Simulation summary

Calculations on ReW2NbS8 [Pmm2, #25] (+1.6% uniaxial strain along [001]) with rev-vdW-DF2 yield a lattice constant a of 3.170 Å, a lattice constant b of 12.35 Å, a lattice constant c of 5.600 Å, a density of 6.840 g/cm³, a mean distance to the nearest neighbour of 2.416 Å and a shortest distance from Re to its first shell of neighbours of 2.403 Å.

With PBEsol, we obtain for ordered KTa0.5Nb0.5S3 [P4/m, #83] (at 6 GPa) a theoretical band gap of 0.00 eV.